Task: estimate the HSE06 (partly with r2SCAN force constants) + T-matrix and Boltzmann transport result for interstitial Fe in MgO (Fm-3m) (charge +3, 5 unpaired electrons, no free-carrier scattering, 1e20 defects/cm³) (remark: the same calculation in r2SCAN missed its lab check on dopants that give free carriers; the defect's scattering is probably a little low; leaves out scattering by the defect's spin or reorientation).
Answer: LTC at 300 K with a 20 nm boundary MFP 13.1 W/mK, LTC at 300 K with a 100 nm boundary MFP 18.2 W/mK and LTC at 300 K with a 1000 nm boundary MFP 22.7 W/mK